{"formula": "HfO2", "sg": "Pca21", "case": "W on Hf's site, charge 0, spin 1, about C1 symmetry, nucleus: Hf with 7 O at 2.04 to 2.25 Å, 3.51 Å from the atom with the most spin", "xc": "HSE06 hybrid DFT", "remark": "the electron may be partly the host's own", "integrated spin magnetization in the atom's Voronoi volume [electrons]": 0.003, "d-orbital spin population in the atom's PAW sphere [electrons]": 0.002}